First-principles data

1. Ti-Cr-Ir-Zn compound TiCrIrZn [F4̄3m], (110) surface, 4.3 Å thick: PBEsol nearest-neighbor distance averaged over all atoms 2.488 angstrom, vertical distance between the film's topmost and bottommost nuclei 2.543 angstrom, minimum interatomic distance 2.457 angstrom
2. Ga₂Te₅ (digallium pentatelluride) [I4/m], (101) surface, 20.6 Å thick: HSE06 nearest-neighbor distance averaged over all atoms 2.651 angstrom, vertical distance between the film's topmost and bottommost nuclei 19.86 angstrom, minimum interatomic distance 2.528 angstrom
3. La2Ni2GeSi [P-6m2], (11-20) surface, 8.1 Å film: r2SCAN nearest-neighbor distance averaged over all atoms 2.531 angstrom, vertical distance between the film's topmost and bottommost nuclei 6.403 angstrom, minimum interatomic distance 2.260 angstrom
4. Mg-Pd-Au compound Mg₃PdAu [Cmcm], (001) surface, 9.4 Å thick: r2SCAN nearest-neighbor distance averaged over all atoms 2.697 angstrom, vertical distance between the film's topmost and bottommost nuclei 7.293 angstrom, minimum interatomic distance 2.594 angstrom
5. calcium lead telluride (CaPb₂Te₃) [P3̄m1], (101̄0) surface, 11.8 Å thick: HSE06 nearest-neighbor distance averaged over all atoms 3.044 angstrom, vertical distance between the film's topmost and bottommost nuclei 10.57 angstrom, minimum interatomic distance 2.930 angstrom
6. Ag-Cu-Al compound Ag₂CuAl₂ [R3̄m], (101̄1) surface, 7.4 Å thick: r2SCAN nearest-neighbor distance averaged over all atoms 2.525 angstrom, vertical distance between the film's topmost and bottommost nuclei 6.425 angstrom, minimum interatomic distance 2.447 angstrom
7. GdSi [Pnma], (010) surface, 7.7 Å film: PBEsol nearest-neighbor distance averaged over all atoms 2.680 angstrom, vertical distance between the film's topmost and bottommost nuclei 5.868 angstrom, minimum interatomic distance 2.383 angstrom
8. LaPtGe3 [I4mm], (100) surface, 9.0 Å film: r2SCAN nearest-neighbor distance averaged over all atoms 2.606 angstrom, vertical distance between the film's topmost and bottommost nuclei 7.095 angstrom, minimum interatomic distance 2.391 angstrom
9. Mg₂Cd₃S₃Se₂ [Imm2], (100) surface, 4.2 Å thick: HSE06 nearest-neighbor distance averaged over all atoms 2.439 angstrom, vertical distance between the film's topmost and bottommost nuclei 3.607 angstrom, minimum interatomic distance 2.358 angstrom
10. samarium cobalt antimonide (SmCoSb₂) [P4/nmm], (100) surface, 8.6 Å thick: PBEsol nearest-neighbor distance averaged over all atoms 2.675 angstrom, vertical distance between the film's topmost and bottommost nuclei 6.655 angstrom, minimum interatomic distance 2.411 angstrom
11. calcium rhodium antimonide (CaRhSb₂) [R3m], (112̄0) surface, 6.4 Å thick: r2SCAN nearest-neighbor distance averaged over all atoms 2.749 angstrom, vertical distance between the film's topmost and bottommost nuclei 4.914 angstrom, minimum interatomic distance 2.582 angstrom
12. ScZrPSe [R3m], (112̄0) surface, 5.5 Å thick: r2SCAN nearest-neighbor distance averaged over all atoms 2.547 angstrom, vertical distance between the film's topmost and bottommost nuclei 4.030 angstrom, minimum interatomic distance 2.481 angstrom
13. PdF₄ (palladium(IV) fluoride) [Fdd2], (100) surface, 6.9 Å thick: PBEsol nearest-neighbor distance averaged over all atoms 1.885 angstrom, vertical distance between the film's topmost and bottommost nuclei 6.680 angstrom, minimum interatomic distance 1.843 angstrom
14. Sc-Zr-Fe compound ScZr₂Fe [Pnma], (001) surface, 8.5 Å thick: r2SCAN nearest-neighbor distance averaged over all atoms 2.478 angstrom, vertical distance between the film's topmost and bottommost nuclei 7.312 angstrom, minimum interatomic distance 2.379 angstrom
15. L12 NbRu₃ [Pm3̄m], (311) surface, 3.5 Å thick: r2SCAN nearest-neighbor distance averaged over all atoms 2.501 angstrom, vertical distance between the film's topmost and bottommost nuclei 2.016 angstrom, minimum interatomic distance 2.446 angstrom
16. ThNI [P4/nmm], sheet, 1 layer: r2SCAN+D3(BJ) nearest-neighbor distance averaged over all atoms 2.740 angstrom, thickness t measured between outermost atomic centres 6.286 angstrom, a-axis lattice constant 4.103 angstrom
17. zirconium sulfide (Zr₂S) [P3̄m1], (112̄0) surface, 3.5 Å thick: r2SCAN nearest-neighbor distance averaged over all atoms 2.579 angstrom, vertical distance between the film's topmost and bottommost nuclei 2.950 angstrom, minimum interatomic distance 2.579 angstrom
18. yttrium zirconium arsenide (YZrAs), thin film exposing the (100) face, about 8 Å thick, orientation given in the ordered crystal's axes, with erbium in place of the outermost yttrium: PBEsol nearest-neighbor distance averaged over all atoms 2.844 angstrom, thickness t measured between outermost atomic centres 6.295 angstrom, minimum distance d_min from a substitution site to any atom in the rest of the slab 2.960 angstrom
19. sodium palladium selenide (Na₂PdSe₂) [Cmc2₁], (100) surface, 5.5 Å thick: PBEsol nearest-neighbor distance averaged over all atoms 2.593 angstrom, vertical distance between the film's topmost and bottommost nuclei 3.910 angstrom, minimum interatomic distance 2.365 angstrom
20. Sn₃S₄Se₂ [R3], 2D slab, layer count 2: HSE06+D3 nearest-neighbor distance averaged over all atoms 2.587 angstrom, thickness t measured between outermost atomic centres 9.259 angstrom, average interlayer spacing 6.225 angstrom
21. niobium chromium gallium carbide (NbCrGaC) [P6₃mc], (112̄0) surface, 4.5 Å thick: PBEsol nearest-neighbor distance averaged over all atoms 2.105 angstrom, vertical distance between the film's topmost and bottommost nuclei 3.056 angstrom, minimum interatomic distance 1.912 angstrom
22. TiSi2-type titanium digermanide, (001) surface, 8.7 Å thick: PBEsol nearest-neighbor distance averaged over all atoms 2.613 angstrom, vertical distance between the film's topmost and bottommost nuclei 6.774 angstrom, minimum interatomic distance 2.560 angstrom
23. Ti-W compound Ti₃W₄ [Fmm2], (100) surface, 7.9 Å thick: r2SCAN nearest-neighbor distance averaged over all atoms 2.608 angstrom, vertical distance between the film's topmost and bottommost nuclei 6.365 angstrom, minimum interatomic distance 2.479 angstrom
24. titanium ruthenium nickel germanide (Ti₂RuNiGe₂) [Pmn2₁], (100) surface, 5.7 Å thick: r2SCAN nearest-neighbor distance averaged over all atoms 2.438 angstrom, vertical distance between the film's topmost and bottommost nuclei 4.719 angstrom, minimum interatomic distance 2.401 angstrom